Computed values

Formula, Space group, Case, Method, Remark, Result
silica, P2₁/c, -, TASK, -, hole mass (harmonic mean over directions) 3.246 m_e
C₁₀H₁₀Br₄N₂Pt, C2/m, -, r²SCAN+D3(BJ), doubtful, hole mass (harmonic mean over directions) 3.137 m_e
BiInCs₂Br₆, Fm3̄m, "+2% biaxial strain in the (001) plane, other dimensions held", DFT-r2SCAN, -, "hole mass (harmonic mean over directions) 0.109 m_e; energy relative to the unstrained cell 3.840 meV/atom; mean in-plane stress, positive in tension 0.757 GPa"
CsRbLi2GeO4, P-1, on the lattice of CsRbLi2SiO4, DFT-r2SCAN, doubtful, hole mass (harmonic mean over directions) 4.007 m_e
C₄H₉N₇, P2₁/m, -, r²SCAN+rVV10, doubtful, hole mass (harmonic mean over directions) 7.563 m_e
CsHI₂, I4/mcm, "-1.5% uniaxial strain along [100], other dimensions held", DFT-r2SCAN, -, "hole mass (harmonic mean over directions) 1.089 m_e; energy relative to the unstrained cell 0.488 meV/atom; uniaxial stress, positive in tension -0.255 GPa"
Ga2STe2, Imm2, -1.5% biaxial strain in the (100) plane, optB88-vdW, -, hole mass (harmonic mean over directions) 0.293 m_e
germanium disulfide, I4̄2d, "+2% biaxial strain in the (100) plane, other dimensions held", MS0, doubtful, hole mass (harmonic mean over directions) 1.582 m_e
AgHF2, P63/mmc, "+2.4% biaxial strain in the (0001) plane, other dimensions held", GLLB-SC, doubtful: the differences between the cells may be largely numerical noise or rounding, hole mass (harmonic mean over directions) 4.966 m_e
tellurite (tellurium dioxide), -, -, r²SCAN+D3(BJ), -, hole mass (harmonic mean over directions) 0.902 m_e
CBr₃F₃Ge, C2/m, at 3 GPa, optB88-vdW, -, hole mass (harmonic mean over directions) 1.583 m_e
CH3Cl, Cmc21, -, rev-vdW-DF2, doubtful, hole mass (harmonic mean over directions) 2.275 m_e